First-principles data

When monoclinic La<sub>2</sub>Zr<sub>2</sub>O<sub>7</sub> (lanthanum zirconium oxide) (C2/m, monoclinic) (-3% isotropic strain within the (001) plane) is calculated with GGA-PBEsol, the E<sub>strain</sub> is 16.74 meV/atom and the direction-averaged in-plane stress σ<sub>ip</sub> (positive for tension) is -4.906 GPa.
We ran GGA-PBEsol on rhombohedral Bi<sub>2</sub>O<sub>6</sub>PbSr (R3, rhombohedral) (in the unit cell of SrBi<sub>2</sub>TiO<sub>6</sub>) and found that its calculated E<sub>gap</sub> is 2.0 eV.
We ran r²SCAN+D3(BJ) on urea (CH4N2O) (P-421m) (at 3 GPa) and found that its hole effective mass (harmonic mean over directions) is 4.349 mₑ.
We ran rev-vdW-DF2 on tetragonal BeCu<sub>2</sub>GeS<sub>4</sub> (I-4, tetragonal) and found that its threshold energy for strong absorption (10 per micrometer) is 1.613 eV, its reflectivity at 589 nm is 26.52 %, its n at 589 nm is 2.679, its extinction coefficient k at 589 nm is 1.024, its n at 193 nm is 2.550 and its extinction coefficient k at 193 nm is 1.631.
We ran PBEsol+SOC on Nb2GaC (R-3m) (remark: doubtful: it includes the strain energy of another functional's geometry) and found that its formation energy is -0.5 eV/atom.
When monoclinic ordered WS<sub>0.75</sub>Se<sub>1.25</sub> (Pm, monoclinic) (-0.8% isotropic strain within the (001) plane) is calculated with HSE06@PBE, the calculated direct gap E<sub>g</sub>,dir is 1.679 eV.
We ran r²SCAN on tetragonal BaCrLi<sub>2</sub>O<sub>4</sub> (I-42m, tetragonal) (all spins aligned parallel) and found that its max. atomic spin moment m<sub>s</sub> is 1.509 μ_B.
We ran GGA-PBEsol on tetragonal Au<sub>4</sub>CaIn<sub>2</sub> (I4/mmm, tetragonal) (-2% isotropic strain within the (100) plane) and found that its calculated E<sub>gap</sub> is 0.0 eV.